Computed values

At the HSE06 level, the V(Cu)^× defect (4-fold site) in Sr2AgCu3P4 (strontium silver copper phosphide) (P-4m2) (30-atom simulation cell) shows a DOS near E_F (about ±0.4 eV) of 0.317 states/eV per atom.

At the r²SCAN+D3(BJ)-ATM+SOC level, Mg2Cd4Hg2AsTe7 (P1) (close pair) (remark: doubtful: it includes the strain energy of another functional's geometry) shows a defect–defect interaction energy (negative if attractive) of 0.069 eV.

According to vdW-DF-C09, the (100) surface of LaNi2GeN (Cmcm) (3.7 Å film) has a DOS near E_F (about ±0.2 eV) of 0.581 states/eV per atom.

According to PET-MAD-S 1.6+D3(BJ) (machine-learned potential), Sn4PtS8Se2 (P3m1) has a ΔH_f of -0.56 eV/atom.

According to PET-OMAD-S (machine-learned potential), BiSb (bismuth antimonide) (R3m) has an alloy formation energy referenced to the R-3m phases of bismuth and antimony of -8.834 meV per atom.

At the r2SCAN level, the C(O) defect (4-fold site) in wolframite-type InVO4 (P2/c) (1/32 substitution) shows a ΔE_sub of 6.08 eV.

At the PBEsol level, the Zn(Mg) defect in Ca-Mg-Co compound CaMg2Co9 (C2/m) (1/6 substitution) shows a ΔE_sub of 0.32 eV.

At the LDA level, Ge substituting for As (next to 3 Al and 1 In) in In4Al3As7 (Imm2) (1 in 14) (remark: doubtful: it includes the strain energy of another functional's geometry) shows a ΔE_sub of 1.54 eV.

At the LDA level, vanadium substituting for molybdenum in Chevrel-phase Mo3Te4 (1/12 substitution) (remark: doubtful: it includes the strain energy of another functional's geometry) shows a ΔE_sub of -0.14 eV.

According to r²SCAN+rVV10, the Ir(W) defect in W-Rh compound WRh3 (P63/mmc) (1/6 substitution) has a DOS near E_F (about ±0.4 eV) of 0.862 states/eV per atom.

According to PBEsol, P substituting for C in YbNi2B2C (I4/mmm) (1 in 5) has a DOS near E_F (about ±0.4 eV) of 1.611 states/eV per atom.

According to HSE06, the Al(Sn) defect in ordered Sn0.1Si0.9 (I-4) (1/4 substitution) has a computed largest energy gap near the Fermi level of 1.086 eV and a computed occupied-unoccupied gap of 0.000 eV.

According to LDA, the (100) surface of MoCoP (Pnma) (8.6 Å film) (remark: doubtful: it includes the strain energy of another functional's geometry) has an E_surf of 3.48 J m⁻².

At the r2SCAN level, the P(Ge) defect (site 5 of 6) in Ge6C (C2/m) (1/24 substitution) shows a unit-cell parameter a of 16.40 angstrom, a b-axis lattice constant of 3.838 angstrom, a lattice parameter c of 9.274 angstrom, an average distance from the dopant site to its 4 nearest neighbors of 2.380 angstrom and a relative change in volume per atom of -0.363 %.

According to PBEsol+DMFT, the Re(Mn) defect (next to 6 Mn and 6 Ni) in Mn-Fe-Ni compound Mn2Fe2Ni3 (R3m) (x_Re = 25%) has a maximum dynamically screened moment of a d shell in the paramagnetic state of 3.328 Bohr magnetons and a largest instantaneous d-shell magnetic moment of 3.535 Bohr magnetons.

According to PBEsol, CaV2O6 (calcium vanadium oxide) (C2/c) has an average electron effective mass of 2.48 m_0.

At the PBEsol level, a Pb-for-Er substitution in rhombohedral KErS2 (#166) (sublattice concentration 1/7) shows a net magnetic moment of the simulation cell (spin only) of 17 Bohr magnetons and a highest spin moment of any atom of 2.759 Bohr magnetons.

According to r2SCAN, the Zn(Fe) defect in Fe2PtPdSi2 (iron platinum palladium silicide) (P4mm) (1/8 substitution) has a ΔE_sub of 0.72 eV.

At the HSE06 level, the (010) surface of Sc6BiSe3 (P21/m) (5.8 Å film) (remark: doubtful: it includes the strain energy of another functional's geometry) shows an E_surf of 0.87 J m⁻².

At the SOGGA level, Mo substituting for Zr in ZrB2 (P-3m1) (1 in 18) shows a DOS near E_F (about ±0.4 eV) of 0.152 states/eV per atom.

At the PBEsol level, the Fe(Si) defect in SrTiSi2O7 (Cmcm) (1/8 substitution) (remark: doubtful: the cell isn't fully relaxed) shows a net magnetic moment of the simulation cell (spin only) of 4 Bohr magnetons and a highest spin moment of any atom of 2.782 Bohr magnetons.

According to HSE06, Sb2GeO5 (Cmc21) has a computed electronic band gap of 3.59 eV.

According to HISS, ordered In0.5Ga0.5Se0.75Te0.25 (Pm) has a computed electronic band gap of 1.36 eV.

At the PBEsol+SOC level, the V(Al)^× defect (site 5 of 7) in Al7P5As2 (R3m) (56-atom simulation cell) (remark: doubtful: the moment doesn't fit the electron count, so bands are partly filled on this k-mesh) shows a net magnetic moment of the simulation cell (spin only) of 1.199 Bohr magnetons, a highest spin moment of any atom of 0.236 Bohr magnetons and a largest orbital moment magnitude on any atom of 0.003 Bohr magnetons.